First-principles data

gaseous GeCl2I (name: dichloroiodogermyl radical) was studied in ωB97M-V//ωB97X-D3(BJ), where its I 5p character of the excess-electron orbital in the relaxed anion equals 34 %, its Cl 3p character of the excess-electron orbital in the relaxed anion equals 23 %, its Ge 4s character of the excess-electron orbital in the relaxed anion equals 21 %, its Ge 4p character of the excess-electron orbital in the relaxed anion equals 20 % and its rms radius of the added electron's orbital at the anion equilibrium geometry equals 2.3 Å. gaseous CFClI2 (name: chlorofluorodiiodomethane) was studied in ωB97M-V//ωB97X-D3(BJ), where its I 5p character of the excess-electron orbital in the relaxed anion equals 53 %, its C 2p character of the excess-electron orbital in the relaxed anion equals 17 %, its C 2s character of the excess-electron orbital in the relaxed anion equals 17 %, its Cl 3p character of the excess-electron orbital in the relaxed anion equals 6 % and its rms radius of the added electron's orbital at the anion equilibrium geometry equals 2.3 Å.